Relaxed structures from a DFT study of these cases:
- a Si dangling bond (backed by two Si and one O) with added H near the interface of Al2O3/SiO2 on Si(001)
- a Si dangling bond (backed by two Si and one O) near the interface of Al2O3/SiO2 on Si(001)

They can include metastable forms and reference structures, such as a clean host or a free molecule. Learned potentials proposed many of the starting structures, and made any amorphous part.

A periodic cell (Al42H5O119Si118, charge -1), relaxed in r2SCAN:
284
Lattice="10.8885 0 0 0 10.8885 0 -0.3053 0.1939 35.7492" pbc="T T T"
Si 7.103 7.083 0.089
Si 1.062 6.567 0.278
Si 6.611 1.124 0.446
Si 9.246 9.369 0.406
Si 3.615 3.536 0.526
Si 9.842 4.276 0.518
Si 2.003 1.786 0.614
Si 4.319 9.934 0.557
Si 5.494 8.153 1.527
Si 2.703 5.425 1.583
Si 8.173 5.516 1.597
Si 0.005 8.206 1.631
Si 5.439 2.701 1.75
Si 0.149 2.716 1.752
Si 8.136 10.869 1.797
Si 2.877 0.141 2.011
Si 4.117 6.799 2.899
Si 9.585 1.367 3.043
Si 6.835 4.136 2.993
Si 9.542 6.844 3.036
Si 1.383 9.545 3.036
Si 1.417 4.141 3.122
Si 6.76 9.496 3.102
Si 4.251 1.417 3.342
Si 2.758 8.134 4.307
Si 8.199 2.747 4.374
Si 0.001 5.474 4.43
Si 5.472 5.492 4.363
Si 8.2 8.192 4.414
Si 0.039 10.908 4.428
Si 2.796 2.822 4.505
Si 5.431 10.758 4.614
Si 1.409 6.832 5.741
Si 6.87 1.35 5.762
Si 1.39 1.432 5.78
Si 9.54 4.092 5.784
Si 4.156 4.166 5.825
Si 6.861 6.819 5.761
Si 9.557 9.559 5.787
Si 3.929 9.338 5.988
H 2.961 8.406 6.982
Si 5.534 2.752 7.112
Si 8.205 5.473 7.131
Si 0.062 8.202 7.106
Si 2.732 0.105 7.152
Si 8.237 0.052 7.159
Si 0.039 2.766 7.154
Si 2.771 5.513 7.152
Si 5.561 8.149 7.181
Si 4.146 1.426 8.479
Si 9.599 1.384 8.527
Si 1.421 4.134 8.518
Si 6.843 4.127 8.495
Si 9.587 6.848 8.481
Si 4.122 6.857 8.518
Si 1.425 9.554 8.466
Si 6.889 9.557 8.52
Si 8.226 2.784 9.819
Si 5.458 10.899 9.84
Si 2.819 2.779 9.867
Si 0.057 5.516 9.879
Si 5.453 5.461 9.864
Si 2.76 8.217 9.868
Si 8.257 8.199 9.887
Si 0.066 10.869 9.855
Si 1.469 1.346 11.147
Si 6.832 1.421 11.114
Si 9.57 4.136 11.203
Si 6.837 6.824 11.184
Si 4.117 4.151 11.302
Si 1.415 6.886 11.284
Si 4.107 9.54 11.259
Si 9.645 9.519 11.285
Si 8.217 0.089 12.423
Si 0.135 2.742 12.424
Si 5.529 2.743 12.556
Si 8.165 5.484 12.567
Si 5.485 8.148 12.582
Si 2.745 10.906 12.622
Si 2.734 5.529 12.69
Si 0.1 8.18 12.777
Si 9.618 1.438 13.719
Si 6.875 9.631 13.755
Si 4.136 1.413 13.889
Si 1.299 4.09 13.943
Si 6.874 4.074 13.971
Si 9.512 6.729 14.036
Si 4.172 6.834 14.102
Si 1.475 9.623 14.193
Si 8.67 3.06 15.101
Si 8.39 8.512 15.099
Si 5.421 10.814 15.132
Si 2.929 2.953 15.175
Si 10.347 4.855 15.237
Si 10.573 10.826 15.243
Si 5.254 5.102 15.336
Si 3.218 8.543 15.446
O 9.6 9.536 15.446
O 4.033 4.064 15.639
O 4.406 9.633 15.645
H 6.067 0.528 16.328
O 8.288 2.221 16.49
O 2.329 2.355 16.583
H 10.737 5.155 16.645
O 7.692 8.333 16.588
O 10.457 0.673 16.718
O 5.812 5.38 16.847
O 2.952 8.154 17.046
Si 9.198 1.341 17.514
Si 8.082 7.827 18.042
O 7.89 6.243 18.094
Si 2.567 2.379 18.165
O 3.843 10.409 18.245
Si 6.504 5.419 18.286
O 8.338 0.287 18.377
Si 3.27 8.903 18.438
O 9.821 2.446 18.528
O 4.139 2.017 18.561
O 9.578 8.076 18.619
O 2.285 3.834 18.849
O 1.62 1.289 18.889
O 6.93 4.01 18.966
O 7.082 8.651 19.154
O 1.843 9.039 19.23
Si 4.329 0.606 19.32
O 5.667 6.148 19.421
O 4.207 8.282 19.558
Al 7.603 10.361 19.698
O 5.838 0.244 19.903
Si 9.936 2.722 20.085
Al 5.74 7.724 20.064
Si 9.679 8.019 20.245
O 0.082 3.924 20.309
Si 1.7 4.04 20.349
Al 1.529 1.026 20.583
Si 7.053 3.801 20.564
O 9.176 9.542 20.632
O 3.483 0.696 20.758
O 10.537 1.337 20.841
O 8.518 3.082 20.764
Si 1.554 8.78 20.767
O 2.142 5.431 20.948
O 8.917 6.797 20.885
O 0.263 7.873 20.859
O 5.883 2.82 21.045
O 2.14 2.676 21.246
O 7.799 0.458 21.32
Al 6.244 1.188 21.427
O 1.363 10.272 21.491
O 7.146 5.047 21.628
Al 9.491 10.967 21.657
O 6.058 7.959 21.759
O 2.521 8.163 21.935
Al 8.795 5.624 22.148
Al 3.547 1.928 22.229
Al 2.843 6.395 22.17
O 4.464 5.832 22.5
O 5.145 1.16 22.797
O 9.851 4.519 22.89
Al 6.251 5.968 23.032
Al 2.343 9.923 23.051
Al 5.566 8.631 23.249
O 10.014 10.848 23.264
O 2.584 0.824 23.373
O 3.351 3.164 23.546
O 8.057 6.439 23.545
O 4.042 9.544 23.524
O 2.32 5.831 23.778
Al 4.003 4.77 23.923
O 5.874 4.548 24.055
O 6.397 9.997 24.092
O 0.495 2.471 24.245
Al 4.928 11.002 24.173
O 5.794 7.275 24.298
Al 10.103 3.743 24.378
Al 10.186 1.156 24.479
Al 2.199 2.191 24.517
O -0.158 7.531 24.451
O 1.66 9.424 24.612
Al 1.026 6.285 24.839
Al 8.999 7.205 24.789
O 8.951 2.352 24.89
O 8.828 8.945 25.028
Al -0.148 9.271 25.213
O -0.07 4.971 25.421
Al 7.32 9.621 25.551
O -0.111 0.162 25.731
O 4.093 4.72 25.703
Al 3.13 9.393 25.68
Al 5.932 4.257 25.789
O 4.157 10.949 25.754
O 3.745 7.769 25.914
O 5.776 2.316 25.971
Al 5.387 7.198 26.022
Al 7.631 2.131 26.21
O 2.663 2.181 26.222
O 7.695 0.238 26.317
O 7.613 3.933 26.363
O 1.474 6.567 26.527
O 8.848 6.75 26.516
O 6.227 8.671 26.633
O 6.282 5.85 26.722
Al 4.324 1.718 26.833
O -0.155 9.064 27.029
Al 0.272 5.354 27.209
Al 3.329 4.697 27.254
Al 7.979 5.386 27.323
O 2.487 9.214 27.335
Al 2.614 7.449 27.549
Al 0.175 10.983 27.466
O 1.645 4.229 27.557
O -0.067 2.073 27.697
Al 9.597 7.933 27.731
O 9.65 4.516 27.82
Al 1.653 2.417 27.875
O 8.099 1.914 27.96
O 4.186 3.321 27.999
O 3.897 6.213 27.957
O 1.765 0.58 28.069
Al 8.121 10.969 28.067
O 8.179 8.905 28.238
O 4.362 0.709 28.412
Al 9.461 2.864 28.437
Al 6.397 8.758 28.441
O 10.564 6.624 28.492
Al 3.032 10.359 28.506
O 9.781 10.846 28.705
O 4.634 9.032 28.892
O 6.669 10.717 29.006
O 8.078 5.756 29.322
O 6.027 7.126 29.418
O 2.307 7.239 29.415
Si 5.47 0.703 29.718
O 2.254 2.721 29.671
Al 9.9 5.299 29.672
Al 4.126 6.725 29.688
Al 4.031 3.267 29.779
O 9.349 3.553 30.057
O 5.361 2.211 30.227
O 0.8 4.837 30.232
O 2.827 9.882 30.21
O 4.101 5.019 30.428
Si 9.953 10.747 30.354
Si 7.103 6.463 30.459
Si 4.311 9.24 30.527
O 0.565 0.174 30.693
O 9.684 9.203 30.685
Al 1.22 6.725 30.753
O 8.927 0.918 30.915
Si 1.377 3.438 30.932
O 5.146 10.557 30.95
O 10.242 6.627 31.002
O 4.332 7.812 31.18
O 7.84 7.651 31.265
Al 9.426 2.498 31.482
Al 1.697 10.123 31.53
Si 9.39 7.907 31.574
O 0.261 2.673 31.739
O 6.589 5.577 31.716
O 2.715 3.597 31.91
O 1.181 8.422 31.919
Si 3.377 5.082 31.992
O 2.222 6.136 32.035
O 8.286 2.852 32.667
O 2.637 10.94 32.705
O 4.463 5.329 33.117
O 9.811 8.07 33.124
Si 6.055 5.542 33.295
Si 0.501 8.371 33.448
O 0.65 9.907 33.921
O 6.598 4.25 34.045
Si 7.734 3.103 34.117
Si 2.03 10.778 34.176
O 6.346 6.783 34.302
O 1.132 7.366 34.523
O 7.036 1.831 34.825
H 3.657 3.925 34.849
O 1.582 1.276 34.859
O 8.964 3.629 35.01
O 3.006 9.819 35.046
H 9.466 10.32 35.001
O 7.893 8.446 35.532
O 10.557 5.597 35.649
O 5.157 0.254 35.697

A periodic cell (Al42H5O119Si118, charge -1), relaxed in r2SCAN:
284
Lattice="10.8885 0 0 0 10.8885 0 -0.3053 0.1939 35.7492" pbc="T T T"
Si 7.115 7.085 0.087
Si 1.065 6.572 0.283
Si 6.622 1.129 0.44
Si 9.265 9.374 0.407
Si 3.619 3.555 0.525
Si 9.849 4.278 0.522
Si 2.012 1.795 0.609
Si 4.327 9.936 0.557
Si 5.502 8.152 1.524
Si 2.705 5.436 1.595
Si 8.182 5.522 1.599
Si 0.015 8.208 1.645
Si 0.157 2.712 1.749
Si 5.456 2.721 1.731
Si 8.157 10.884 1.787
Si 2.877 0.141 2.006
Si 4.131 6.806 2.912
Si 6.844 4.146 2.992
Si 9.534 6.857 3.044
Si 9.604 1.362 3.052
Si 1.424 4.131 3.121
Si 6.808 9.479 3.081
Si 1.382 9.56 3.055
Si 4.242 1.453 3.309
Si 2.788 8.168 4.327
Si 8.225 2.766 4.366
Si 0.005 5.475 4.404
Si 5.466 5.479 4.367
Si 2.798 2.824 4.526
Si 8.225 8.21 4.457
Si 0.012 10.877 4.457
Si 5.541 10.858 4.522
Si 1.436 6.814 5.693
Si 1.393 1.396 5.773
Si 6.924 1.378 5.79
Si 9.554 4.11 5.788
Si 6.827 6.832 5.751
Si 4.106 9.515 5.796
Si 4.152 4.174 5.854
Si 9.635 9.479 5.88
Si 2.753 0.038 7.126
Si 5.526 2.741 7.112
Si 8.167 5.475 7.127
Si 0.044 2.747 7.155
Si 2.73 5.529 7.178
Si 5.485 8.172 7.157
Si 8.255 10.902 7.151
Si 0.22 8.015 7.285
H 1.235 6.954 8.238
Si 4.143 1.394 8.467
Si 9.577 1.384 8.521
Si 1.399 4.127 8.523
Si 6.83 4.116 8.495
Si 9.516 6.82 8.514
Si 4.102 6.852 8.533
Si 1.422 9.589 8.515
Si 6.848 9.566 8.506
Si 2.803 2.759 9.844
Si 8.22 2.787 9.826
Si 0.04 5.517 9.869
Si 5.451 5.464 9.859
Si 2.741 8.212 9.883
Si 8.205 8.201 9.877
Si 0.051 10.899 9.863
Si 5.445 10.895 9.851
Si 6.823 1.422 11.112
Si 1.465 1.349 11.16
Si 9.572 4.133 11.213
Si 6.818 6.824 11.198
Si 4.098 4.146 11.282
Si 1.391 6.877 11.282
Si 4.101 9.528 11.271
Si 9.627 9.512 11.266
Si 8.209 0.085 12.417
Si 0.124 2.736 12.439
Si 5.515 2.747 12.546
Si 8.153 5.475 12.568
Si 5.475 8.145 12.6
Si 2.739 10.899 12.627
Si 2.717 5.524 12.685
Si 0.082 8.175 12.773
Si 9.608 1.425 13.724
Si 6.872 9.63 13.76
Si 4.125 1.417 13.885
Si 1.289 4.088 13.95
Si 6.859 4.071 13.969
Si 9.494 6.728 14.036
Si 4.157 6.826 14.105
Si 1.46 9.619 14.192
Si 8.658 3.054 15.098
Si 8.382 8.51 15.107
Si 5.41 10.816 15.128
Si 2.921 2.952 15.179
Si 10.332 4.853 15.235
Si 10.563 10.817 15.249
Si 5.244 5.098 15.339
Si 3.206 8.538 15.447
O 9.597 9.524 15.468
O 4.39 9.635 15.632
O 4.024 4.06 15.651
H 6.05 0.526 16.329
O 8.28 2.22 16.493
O 2.323 2.348 16.585
H 10.715 5.153 16.646
O 7.676 8.329 16.593
O 10.452 0.673 16.721
O 5.813 5.377 16.846
O 2.956 8.153 17.052
Si 9.192 1.341 17.515
Si 8.076 7.826 18.046
O 7.887 6.242 18.101
Si 2.563 2.377 18.167
O 3.848 10.409 18.245
Si 6.501 5.417 18.286
O 8.333 0.287 18.38
Si 3.274 8.905 18.442
O 9.816 2.446 18.53
O 4.136 2.019 18.563
O 9.573 8.078 18.618
O 2.28 3.834 18.849
O 1.617 1.287 18.892
O 6.928 4.009 18.967
O 7.079 8.65 19.163
O 1.846 9.045 19.232
Si 4.329 0.608 19.321
O 5.659 6.145 19.418
O 4.208 8.288 19.567
Al 7.601 10.361 19.702
O 5.838 0.247 19.906
Si 9.932 2.721 20.087
Al 5.739 7.718 20.068
Si 9.678 8.02 20.244
O 0.079 3.924 20.312
Si 1.697 4.041 20.349
Al 1.527 1.027 20.586
Si 7.052 3.802 20.565
O 9.177 9.543 20.634
O 3.483 0.697 20.759
O 10.536 1.337 20.844
O 8.514 3.081 20.767
Si 1.554 8.781 20.767
O 2.137 5.432 20.948
O 8.918 6.799 20.886
O 0.264 7.874 20.854
O 5.88 2.823 21.048
O 2.138 2.677 21.247
O 7.798 0.457 21.325
Al 6.245 1.192 21.429
O 1.361 10.273 21.493
O 7.146 5.05 21.626
Al 9.491 10.966 21.66
O 6.059 7.937 21.768
O 2.518 8.163 21.937
Al 8.794 5.627 22.149
Al 3.548 1.931 22.229
Al 2.839 6.395 22.169
O 4.46 5.832 22.497
O 5.146 1.163 22.798
O 9.85 4.524 22.892
Al 6.249 5.979 23.024
Al 2.344 9.925 23.051
Al 5.565 8.63 23.25
O 10.016 10.848 23.266
O 2.586 0.826 23.375
O 3.353 3.167 23.547
O 8.057 6.445 23.545
O 4.043 9.546 23.519
O 2.319 5.834 23.779
Al 4.006 4.773 23.922
O 5.876 4.556 24.051
O 6.397 9.997 24.092
O 0.498 2.474 24.245
Al 4.927 11.002 24.171
O 5.79 7.276 24.302
Al 10.105 3.747 24.378
Al 10.189 1.159 24.479
Al 2.201 2.194 24.517
O -0.157 7.536 24.451
O 1.662 9.428 24.614
Al 1.027 6.289 24.84
Al 9 7.209 24.789
O 8.954 2.355 24.889
O 8.829 8.949 25.03
Al -0.147 9.276 25.213
O -0.068 4.974 25.422
Al 7.32 9.624 25.551
O -0.109 0.167 25.732
O 4.097 4.726 25.702
Al 3.129 9.398 25.683
Al 5.936 4.263 25.785
O 4.159 10.951 25.754
O 3.746 7.775 25.918
O 5.779 2.323 25.971
Al 5.387 7.2 26.025
Al 7.634 2.135 26.209
O 2.666 2.186 26.223
O 7.695 0.241 26.317
O 7.618 3.938 26.358
O 1.476 6.572 26.528
O 8.852 6.754 26.516
O 6.23 8.673 26.634
O 6.285 5.853 26.724
Al 4.328 1.723 26.832
O -0.153 9.07 27.031
Al 0.275 5.358 27.209
Al 3.333 4.702 27.253
Al 7.982 5.39 27.321
O 2.487 9.219 27.338
Al 2.616 7.453 27.55
Al 0.178 10.988 27.468
O 1.649 4.234 27.558
O -0.063 2.078 27.697
Al 9.6 7.937 27.731
O 9.653 4.521 27.82
Al 1.657 2.423 27.876
O 8.102 1.919 27.958
O 4.189 3.325 27.999
O 3.9 6.217 27.957
O 1.768 0.586 28.071
Al 8.124 10.974 28.066
O 8.182 8.91 28.239
O 4.366 0.713 28.412
Al 9.465 2.869 28.435
Al 6.402 8.761 28.441
O 10.568 6.629 28.493
Al 3.035 10.365 28.506
O 9.783 10.853 28.707
O 4.639 9.036 28.893
O 6.674 10.722 29.007
O 8.083 5.76 29.324
O 6.032 7.13 29.42
O 2.311 7.242 29.417
Si 5.474 0.707 29.718
O 2.259 2.727 29.674
Al 9.904 5.304 29.672
Al 4.13 6.73 29.689
Al 4.036 3.272 29.778
O 9.356 3.556 30.056
O 5.365 2.216 30.227
O 0.805 4.842 30.235
O 2.83 9.885 30.209
O 4.106 5.024 30.43
Si 9.956 10.752 30.356
Si 7.109 6.467 30.46
Si 4.315 9.245 30.527
O 0.568 0.178 30.694
O 9.687 9.207 30.686
Al 1.225 6.728 30.755
O 8.931 0.922 30.921
Si 1.383 3.443 30.934
O 5.149 10.562 30.95
O 10.247 6.631 31.004
O 4.336 7.817 31.18
O 7.845 7.654 31.27
Al 9.433 2.504 31.482
Al 1.702 10.127 31.529
Si 9.396 7.912 31.576
O 0.267 2.678 31.741
O 6.595 5.579 31.716
O 2.719 3.604 31.913
O 1.187 8.427 31.921
Si 3.382 5.088 31.994
O 2.227 6.142 32.038
O 8.294 2.869 32.665
O 2.647 10.944 32.7
O 4.469 5.338 33.118
O 9.818 8.078 33.127
Si 6.061 5.547 33.294
Si 0.508 8.378 33.45
O 0.661 9.915 33.921
O 6.599 4.254 34.047
Si 7.739 3.11 34.116
Si 2.044 10.785 34.171
O 6.359 6.789 34.299
O 1.135 7.376 34.531
O 7.042 1.831 34.815
H 3.655 3.945 34.846
O 1.602 1.286 34.853
O 8.964 3.633 35.015
O 3.019 9.824 35.04
H 9.486 10.317 34.998
O 7.907 8.45 35.541
O 5.166 0.258 35.702
O 10.564 5.599 35.65

A periodic cell (Al42H5O119Si118, charge -1), relaxed in r2SCAN:
284
Lattice="10.8885 0 0 0 10.8885 0 -0.3053 0.1939 35.7492" pbc="T T T"
Si 7.113 7.089 0.092
Si 1.071 6.577 0.281
Si 6.624 1.133 0.427
Si 9.268 9.377 0.407
Si 3.62 3.56 0.527
Si 9.852 4.285 0.516
Si 4.331 9.945 0.548
Si 2.013 1.799 0.615
Si 5.495 8.161 1.526
Si 2.707 5.443 1.599
Si 8.187 5.525 1.598
Si 0.022 8.212 1.643
Si 5.46 2.723 1.723
Si 0.16 2.73 1.754
Si 8.158 10.89 1.778
Si 2.889 0.146 2.005
Si 4.122 6.819 2.922
Si 9.595 1.38 3.038
Si 6.846 4.147 2.985
Si 9.549 6.854 3.046
Si 1.425 4.148 3.134
Si 6.802 9.493 3.075
Si 1.4 9.556 3.053
Si 4.247 1.462 3.309
Si 0.041 0.026 4.417
Si 8.222 2.772 4.367
Si 0.014 5.488 4.438
Si 5.479 5.494 4.352
Si 2.793 8.179 4.366
Si 8.199 8.185 4.434
Si 2.791 2.823 4.525
Si 5.539 10.864 4.525
Si 1.399 1.392 5.791
Si 6.915 1.392 5.793
Si 9.556 4.107 5.794
Si 4.16 4.186 5.816
Si 1.421 6.842 5.764
Si 6.823 6.826 5.772
Si 4.121 9.527 5.818
Si 9.578 9.56 5.778
Si 5.525 2.782 7.112
Si 8.194 5.478 7.136
Si 0.063 8.202 7.128
Si 8.268 0.039 7.162
Si 0.048 2.754 7.159
Si 2.772 5.51 7.172
Si 5.495 8.188 7.179
Si 2.767 10.922 7.15
Si 4.117 1.465 8.449
Si 9.594 1.391 8.539
Si 1.404 4.136 8.529
Si 6.851 4.122 8.507
Si 9.593 6.826 8.491
Si 4.115 6.856 8.55
Si 1.419 9.549 8.505
Si 6.934 9.525 8.496
H 4.336 9.751 8.65
Si 5.266 10.701 9.651
Si 8.176 2.734 9.85
Si 2.805 2.79 9.86
Si 0.03 5.484 9.892
Si 5.455 5.456 9.869
Si 2.741 8.197 9.913
Si 8.274 8.182 9.881
Si 0.06 10.874 9.867
Si 6.717 1.309 11.025
Si 1.474 1.341 11.155
Si 9.537 4.1 11.204
Si 6.831 6.827 11.187
Si 4.111 4.143 11.305
Si 1.386 6.856 11.297
Si 4.075 9.504 11.321
Si 9.636 9.513 11.29
Si 8.176 0.091 12.384
Si 0.116 2.721 12.43
Si 5.532 2.705 12.516
Si 8.145 5.466 12.566
Si 5.477 8.132 12.61
Si 2.722 5.511 12.698
Si 2.732 10.895 12.65
Si 0.081 8.166 12.786
Si 9.588 1.406 13.709
Si 6.875 9.627 13.754
Si 4.134 1.415 13.886
Si 1.287 4.068 13.947
Si 6.848 4.045 13.954
Si 9.488 6.716 14.038
Si 4.164 6.812 14.114
Si 1.455 9.611 14.206
Si 8.651 3.041 15.088
Si 8.376 8.502 15.107
Si 5.414 10.808 15.125
Si 2.923 2.94 15.18
Si 10.328 4.835 15.229
Si 10.55 10.808 15.247
Si 5.245 5.077 15.338
Si 3.212 8.53 15.451
O 9.59 9.513 15.48
O 4.394 9.629 15.635
O 4.017 4.052 15.666
H 6.058 0.515 16.327
O 8.274 2.217 16.49
O 2.321 2.333 16.585
H 10.712 5.126 16.641
O 7.667 8.315 16.592
O 10.444 0.672 16.715
O 5.827 5.358 16.841
O 2.964 8.143 17.056
Si 9.187 1.339 17.512
Si 8.074 7.819 18.044
O 7.89 6.235 18.108
Si 2.562 2.369 18.165
O 3.853 10.402 18.247
Si 6.504 5.407 18.284
O 8.33 0.285 18.38
Si 3.278 8.898 18.445
O 9.811 2.442 18.529
O 4.135 2.013 18.565
O 9.572 8.075 18.615
O 2.277 3.826 18.847
O 1.616 1.279 18.893
O 6.93 4.002 18.971
O 7.079 8.644 19.165
O 1.849 9.041 19.232
Si 4.33 0.602 19.322
O 5.656 6.138 19.411
O 4.209 8.284 19.577
Al 7.602 10.356 19.701
O 5.838 0.243 19.908
Si 9.932 2.716 20.086
Al 5.741 7.709 20.068
Si 9.679 8.017 20.24
O 0.078 3.918 20.312
Si 1.696 4.035 20.347
Al 1.527 1.022 20.586
Si 7.054 3.797 20.568
O 9.18 9.54 20.632
O 3.483 0.691 20.76
O 10.536 1.333 20.844
O 8.515 3.074 20.772
Si 1.554 8.778 20.766
O 2.137 5.427 20.946
O 8.918 6.797 20.885
O 0.264 7.868 20.851
O 5.881 2.819 21.053
O 2.138 2.672 21.247
O 7.798 0.449 21.327
Al 6.247 1.188 21.428
O 1.36 10.269 21.494
O 7.148 5.048 21.626
Al 9.493 10.961 21.659
O 6.06 7.922 21.772
O 2.517 8.161 21.94
Al 8.796 5.626 22.148
Al 3.55 1.926 22.226
Al 2.838 6.39 22.167
O 4.46 5.828 22.495
O 5.146 1.156 22.797
O 9.853 4.524 22.893
Al 6.249 5.979 23.019
Al 2.343 9.92 23.049
Al 5.565 8.625 23.251
O 10.019 10.843 23.266
O 2.588 0.821 23.375
O 3.357 3.162 23.546
O 8.059 6.444 23.544
O 4.042 9.539 23.528
O 2.32 5.83 23.778
Al 4.008 4.769 23.919
O 5.878 4.555 24.049
O 6.398 9.992 24.089
O 0.5 2.471 24.244
Al 4.928 10.999 24.17
O 5.791 7.272 24.303
Al 10.108 3.744 24.377
Al 10.191 1.156 24.476
Al 2.204 2.191 24.515
O -0.155 7.533 24.452
O 1.662 9.425 24.614
Al 1.028 6.286 24.838
Al 9.002 7.207 24.787
O 8.956 2.352 24.887
O 8.831 8.947 25.031
Al -0.146 9.275 25.212
O -0.065 4.97 25.423
Al 7.321 9.622 25.549
O -0.109 0.166 25.732
O 4.1 4.724 25.7
Al 3.133 9.395 25.677
Al 5.94 4.261 25.781
O 4.163 10.951 25.754
O 3.748 7.772 25.919
O 5.782 2.322 25.97
Al 5.389 7.196 26.025
Al 7.636 2.134 26.205
O 2.668 2.185 26.222
O 7.695 0.239 26.314
O 7.623 3.937 26.354
O 1.478 6.57 26.527
O 8.854 6.753 26.516
O 6.232 8.67 26.634
O 6.288 5.85 26.725
Al 4.331 1.721 26.829
O -0.15 9.069 27.031
Al 0.278 5.356 27.207
Al 3.336 4.7 27.251
Al 7.985 5.388 27.318
O 2.491 9.218 27.334
Al 2.621 7.452 27.545
Al 0.181 10.986 27.467
O 1.652 4.233 27.56
O -0.059 2.077 27.695
Al 9.603 7.935 27.729
O 9.654 4.521 27.819
Al 1.661 2.421 27.875
O 8.105 1.918 27.955
O 4.191 3.324 27.997
O 3.903 6.215 27.957
O 1.77 0.585 28.071
Al 8.126 10.973 28.062
O 8.186 8.908 28.239
O 4.37 0.713 28.411
Al 9.468 2.867 28.431
Al 6.405 8.759 28.439
O 10.571 6.627 28.493
Al 3.039 10.364 28.503
O 9.784 10.855 28.707
O 4.642 9.035 28.891
O 6.678 10.722 29.007
O 8.086 5.759 29.327
O 6.035 7.129 29.421
O 2.315 7.243 29.414
Si 5.478 0.707 29.716
O 2.263 2.727 29.676
Al 9.907 5.303 29.67
Al 4.133 6.729 29.687
Al 4.04 3.272 29.775
O 9.361 3.553 30.052
O 5.369 2.215 30.226
O 0.808 4.842 30.236
O 2.835 9.887 30.207
O 4.108 5.023 30.431
Si 9.958 10.753 30.356
Si 7.112 6.468 30.461
Si 4.319 9.244 30.525
O 0.571 0.181 30.69
Al 1.228 6.726 30.75
O 9.692 9.208 30.687
O 8.934 0.921 30.927
Si 1.386 3.443 30.936
O 5.152 10.562 30.949
O 10.252 6.632 31.003
O 4.339 7.817 31.179
O 7.85 7.655 31.27
Al 9.436 2.505 31.479
Al 1.705 10.133 31.525
Si 9.4 7.913 31.575
O 0.27 2.679 31.743
O 6.596 5.584 31.72
O 2.719 3.607 31.919
O 1.192 8.434 31.923
Si 3.384 5.09 31.994
O 2.231 6.147 32.036
O 8.296 2.884 32.658
O 2.638 10.955 32.702
O 4.47 5.339 33.12
O 9.822 8.077 33.127
Si 6.061 5.552 33.297
Si 0.512 8.382 33.449
O 0.657 9.917 33.928
Si 7.745 3.117 34.111
O 6.607 4.264 34.055
Si 2.036 10.792 34.173
O 6.354 6.795 34.305
O 1.142 7.38 34.53
O 7.047 1.836 34.805
H 3.649 3.951 34.847
O 1.592 1.291 34.86
O 8.972 3.631 35.014
O 3.015 9.832 35.041
H 9.488 10.316 34.995
O 7.906 8.452 35.549
O 10.567 5.606 35.647
O 5.171 0.26 35.685
